Simulation summary

Within HSEsol, neutral antisite Al on the Ti sublattice (Al_Ti) in Ti₂Al₅ (space group P1̄) (simulation box of 28 atoms) is found to have a density of states N(E) averaged over approximately E_F ± 0.4 eV of 0.410 states/eV per atom. Within mBEEF, Mg₃ZrIr₄ (space group Im3̄m) is found to have a density of states N(E) averaged over approximately E_F ± 0.4 eV of 0.353 states/eV per atom. Within HSEsol, MoW₃Cr₉ (space group R3m) is found to have a density of states N(E) averaged over approximately E_F ± 0.4 eV of 0.693 states/eV per atom and a W₄Cr₉–Mo₄Cr₉ mixing energy (R3̄m endmembers as reference) of -1.773 meV per atom. Within HSE12, S incorporated on the P sublattice (S_P) in In₂PSb (space group P3m1) (site fraction 1/9) is found to have a density of states N(E) averaged over approximately E_F ± 0.4 eV of 0.099 states/eV per atom. Within HSE, P incorporated on the O sublattice (P_O) (site 2 of 4) in SrCaRu₂O₆ (space group Amm2) (site fraction 1/18) is found to have a density of states N(E) averaged over approximately E_F ± 0.4 eV of 0.277 states/eV per atom. Y₃NiAl₃Ge₂ (space group P31m) was studied in GGA-PBEsol, where its density of states N(E) averaged over approximately E_F ± 0.4 eV equals 0.447 states/eV per atom. The neutral Sn self-interstitial (Snᵢ) in AuInSn (space group Cm) (simulation box of 36 atoms) was studied in r2SCAN+rVV10, where its density of states N(E) averaged over approximately E_F ± 0.4 eV equals 0.325 states/eV per atom. Within r²SCAN, Zr2FeAl3 (space group P63/mmc) (remark: not the ground state) is found to have a density of states N(E) averaged over approximately E_F ± 0.4 eV of 0.715 states/eV per atom, a spin polarisation of the electronic states near the Fermi level of 5.57 % and a maximum local spin moment of 2.196 Bohr magnetons. Ag substituting for Si in Pt2Si (space group I4/mmm) (1 in 8) was studied in HSE, where its density of states N(E) averaged over approximately E_F ± 0.4 eV equals 0.183 states/eV per atom. I incorporated on the Te sublattice (I_Te) (4-fold site) in Sc₃Te₄ (space group P1̄) (site fraction 1/20) was studied in r²SCAN, where its density of states N(E) averaged over approximately E_F ± 0.4 eV equals 0.477 states/eV per atom. HfTiSi2 (space group C2) was studied in OFR2, where its density of states N(E) averaged over approximately E_F ± 0.4 eV equals 0.387 states/eV per atom and its TiSi–HfSi mixing energy (Cmcm endmembers as reference) equals 23.22 meV per atom. Cu₂GeTe₃ (space group Fdd2) was studied in GGA-PBEsol, where its density of states N(E) averaged over approximately E_F ± 0.4 eV equals 0.274 states/eV per atom. TiTa2NiAl8 (space group Fmmm) was studied in SOGGA, where its density of states N(E) averaged over approximately E_F ± 0.4 eV equals 0.500 states/eV per atom. Within r2SCAN+rVV10, La₃YPtCu₃ (space group Pmm2) is found to have a density of states N(E) averaged over approximately E_F ± 0.4 eV of 0.811 states/eV per atom and an Y₄PtCu₃–La₄PtCu₃ mixing energy (Pmm2 endmembers as reference) of 7.574 meV per atom. Si incorporated on the Ge sublattice (Si_Ge) (4-fold site) in La₂Rh₄ZnGe₃ (space group C222) (site fraction 1/9) was studied in HSE, where its density of states N(E) averaged over approximately E_F ± 0.4 eV equals 0.418 states/eV per atom. Within r²SCAN, a neutral Zr vacancy (V_Zr) (site 1 of 2) in Cr₂TiZr₂N₅ (space group R3m) (simulation box of 40 atoms) (remark: not the ground state) is found to have a density of states N(E) averaged over approximately E_F ± 0.4 eV of 0.223 states/eV per atom, a spin polarisation of the electronic states near the Fermi level of -18.69 %, a net spin magnetic moment per cell of 20.69 Bohr magnetons and a maximum local spin moment of 2.477 Bohr magnetons. Sr incorporated on the Ba sublattice (Sr_Ba) (site 1 of 2) in Ba₄La₃YTe₈ (space group R3̄m) (site fraction 1/8) was studied in r2SCAN+D3(BJ)+SOC, where its density of states N(E) averaged over approximately E_F ± 0.4 eV equals 0.525 states/eV per atom. Within GGA-PBEsol, YSc₅Rh₃Pd₃ (space group Imm2) is found to have a density of states N(E) averaged over approximately E_F ± 0.4 eV of 0.601 states/eV per atom, a polycrystalline shear modulus in the Voigt-Reuss-Hill approximation of 37.09 GPa, a Young's modulus (Voigt–Reuss–Hill average) of 101.7 GPa, a maximum zone-centre phonon frequency ω_max of the modelled cell of 260.4 1/cm, a Sc₂RhPd–Y₂RhPd mixing energy (Fm3̄m endmembers as reference) of 15.19 meV per atom and a VRH Poisson's ratio of 0.371. Hf₄ZrS₈Te₂ (space group P3m1) was studied in SCAN+rVV10, where its density of states N(E) averaged over approximately E_F ± 0.4 eV equals 0.218 states/eV per atom. Nb₂TiVO₈ (space group Cmmm) was studied in r2SCAN+D3(BJ)-ATM, where its density of states N(E) averaged over approximately E_F ± 0.4 eV equals 0.346 states/eV per atom, its spin polarisation of the electronic states near the Fermi level equals 63.68 % and its maximum local spin moment equals 1.832 Bohr magnetons. Within AM05, Fe incorporated on the Ru sublattice (Fe_Ru) (site 3 of 3) in Ru₅NiAl₆ (space group P4/mmm) (site fraction 1/20) is found to have a density of states N(E) averaged over approximately E_F ± 0.4 eV of 0.648 states/eV per atom, a spin polarisation of the electronic states near the Fermi level of -7.68 % and a maximum local spin moment of 1.964 Bohr magnetons. Pb substituting for Al in L12 TiAl3 (space group Pm-3m) (1 in 24) was studied in rVV10, where its density of states N(E) averaged over approximately E_F ± 0.4 eV equals 0.586 states/eV per atom. Hf₃Ti₂C₂N₃ (space group R3̄m) was studied in GAM, where its density of states N(E) averaged over approximately E_F ± 0.4 eV equals 0.307 states/eV per atom. Within vdW-DF3-opt1, Zn incorporated on the Ni sublattice (Zn_Ni) in MoNi₂Cu (space group P4/mmm) (site fraction 1/16) is found to have a density of states N(E) averaged over approximately E_F ± 0.4 eV of 0.757 states/eV per atom.